DFT results

Task: estimate the a mean-field microkinetic model on r2SCAN+rVV10//rev-vdW-DF2 (worse than guessing on published processes) result for thermal atomic layer deposition of Ru on Ru(0001) using Ru(cod)(CO)3 followed by N2O (doses: 10 Pa for 2 s then 100 Pa for 10 s, with 5 s purges, cod: 1,5-cyclooctadiene) (remark: this model missed its lab check; the model has no sink for the precursor's carbon, so any that stays limits growth; self-limited growth).
Answer: net Ru GPC at 400 °C 2.3 atoms/nm²